Computed values

I4KRb2Tl (P2/m) (uniaxial [100] strain of -1.2%) was studied in rev-vdW-DF2, where its E_strained − E_unstrained equals 0.197 meV/atom and its uniaxial stress (+ tensile, − compressive) equals -0.110 GPa. 4H-silicon carbide (uniaxial [11-20] strain of +1.6%) was studied in DFT (PBEsol), where its E_strained − E_unstrained equals 3.674 meV/atom and its uniaxial stress (+ tensile, − compressive) equals 7.194 GPa. Al2INaS3 (Cm) (-1.5% (001) biaxial strain) was studied in DFT (r2SCAN), where its E_strained − E_unstrained equals 2.687 meV/atom and its ⟨σ∥⟩ (tension positive) equals -1.105 GPa. ordered Si0.25Ge0.75 (R3m) (+3% (0001) biaxial strain) was studied in DFT (PBEsol), where its E_strained − E_unstrained equals 20.62 meV/atom and its ⟨σ∥⟩ (tension positive) equals 4.672 GPa. Within PET-MAD-S 1.6 (machine-learned potential), AsAuCs2 (Cmcm) (+0.75% (001) biaxial strain) is found to have an E_strained − E_unstrained of 0.429 meV/atom and a ⟨σ∥⟩ (tension positive) of 0.242 GPa. zinc blende aluminum nitride (-3% (001) biaxial strain) was studied in MEAM (force field), where its E_strained − E_unstrained equals 12.98 meV/atom and its ⟨σ∥⟩ (tension positive) equals -7.123 GPa. Within HSEsol+SOC, InLu2O6Sn3 (C2/m) (-3% (010) biaxial strain) (remark: doubtful) is found to have an E_strained − E_unstrained of 22.60 meV/atom. Within PET-OMat-S (machine-learned potential), TaNi6Sn (P4/mmm) (+2% biaxial strain in the (110) plane, other dimensions held) is found to have an E_strained − E_unstrained of 12.75 meV/atom and a ⟨σ∥⟩ (tension positive) of 7.639 GPa. ordered InTe0.5S0.5 (Pmn2_1) (under uniaxial strain of +2% in the [001] direction, other dimensions fixed) was studied in DFT (PBEsol) (remark: doubtful: it relaxed to a cell whose proportions differ from the given one's by over 8%), where its E_strained − E_unstrained equals 3.583 meV/atom and its uniaxial stress (+ tensile, − compressive) equals 2.000 GPa. HgS2Sn (P3m1) (under uniaxial strain of +1.5% in the [11-20] direction, other dimensions fixed) was studied in DFT (PBEsol) (remark: doubtful: it relaxed to a cell whose proportions differ from the given one's by over 8%), where its E_strained − E_unstrained equals 1.387 meV/atom and its uniaxial stress (+ tensile, − compressive) equals 1.099 GPa. Within PET-MAD-S 1.6+D3(BJ) (machine-learned potential), ordered Ga0.25Al0.75N (Amm2) (uniaxial [100] strain of +2%) is found to have an E_strained − E_unstrained of 4.162 meV/atom and a uniaxial stress (+ tensile, − compressive) of 6.216 GPa. Within PET-OMat-S (machine-learned potential), IGZO (R3m) (uniaxial [11-20] strain of -3%) is found to have an E_strained − E_unstrained of 5.468 meV/atom and a uniaxial stress (+ tensile, − compressive) of -4.825 GPa.